Simulation summary

α-cristobalite SiO2(101) with 4.9 single silanols per nm², band of the Si-O stretch of OH bonded to Si (mixed with the bend of OH bonded to Si; motion of the slab's own bonds; 4 modes per cell) at the reacting site before the step O-H* + RuCp2 → O-Ru(C5H5)* + CpH, 1.6 nm² cell
functional: r2SCAN+rVV10
remark: not checked against measurements
infrared intensity (per cell, field normal to the surface): 370 km/mol

H-terminated Si(110) (apart from the reaction site), band of the umbrella of SiH3 bonded to Si (one mode per cell) at the reacting site after the step SiH4(g) → SiH3* + H* (at two bonded surface atoms (bare Si and bare Si)), 1.3 nm² surface cell
functional: r2SCAN+rVV10
remark: not checked against measurements; this method's intensities are noisy on Si and Ge, and weak ones by twofold or more; the product may have lower forms
infrared intensity (per cell, field normal to the surface): 100 km/mol

hydroxylated m-HfO2(-111) (2.3 terminal OH and 2.3 μ-OH per nm²), band of the bend of OH bonded to two Hf (the higher in wavenumber of 2 such; one mode per cell) at the reacting site before the step O-H* + SiMe2(NMe2)2 → O-SiMe2(NMe2)* + HNMe2, 1.3 nm² surface cell
functional: rev-vdW-DF2
remark: not checked against measurements
infrared intensity (per cell, field normal to the surface): 0.2 km/mol

β-Si3N4(0001) functionalized with NH2 at 6.0/nm² and NH at 6.0/nm², band of the bend of NH bonded to Hf and Si (one mode per cell) at the reacting site after the step N-H* + Hf(MeCp)2Me(OMe) → N-Hf(MeCp)2(OMe)* + CH4, 1.5 nm² surface cell
functional: rev-vdW-DF2
remark: not checked against measurements; the product may have lower forms
infrared intensity (per cell, field normal to the surface): 64 km/mol

OH/H-terminated Ge(100)-(2×1) (one of each per dimer, all OH on the same side of the dimer row), band of the umbrella of CH3 bonded to C (mixed with the wag of CH2 bonded to C and N; 3 modes per cell) at the reacting site after the step O-H* + Hf(NEtMe)4 → O-Hf(NEtMe)3* + HNEtMe, 1.3 nm² surface cell
functional: r2SCAN+rVV10
remark: not checked against measurements; this method's intensities are noisy on Si and Ge, and weak ones by twofold or more; the product may have lower forms
infrared intensity (per cell, field normal to the surface): 6.3 km/mol

H-covered In0.5Ga0.5P(001)-2×2, band of the scissor of PH2 bonded to P (one mode per cell) at the reacting site after the step PH3(g) + H* → PH2* + H2(g) (at a surface P atom; with one H on each dimer), 1.3 nm² surface cell
functional: DFT-PBEsol
remark: not checked against measurements; the product may have lower forms; rough, from few k-points
infrared intensity (per cell, summed over both in-plane directions): 1.7 km/mol

hydroxylated α-Al2O3(0001) surface with 15.3 bridging OH groups per nm², band of the O-H stretch of hydrogen-bonded OH bonded to two Al and Hf (the higher in wavenumber of 2 such; one mode per cell) at the reacting site after the step O-HfCl3* + H2O → O-HfCl2(OH)* + HCl (earlier: HfCl4 binds at O-H and loses Cl as HCl), 1.4 nm² surface cell
functional: r2SCAN+rVV10
remark: not checked against measurements; the product may have lower forms
infrared intensity (per cell, field normal to the surface): 3.8 km/mol